With B2GP-PLYP-D3(BJ)//ωB97X-D3(BJ), we obtain for the gas-phase dissociation SiMeI2 → SiI2 + CH3 (remark: not checked against measurements) a BDE at 0 K of 2.11 eV.

Calculations on the gas-phase dissociation CHClI2 → CHI2 + Cl with B2GP-PLYP-D3(BJ)//ωB97X-D3(BJ) (remark: not checked against measurements) yield a BDE at 0 K of 3.06 eV.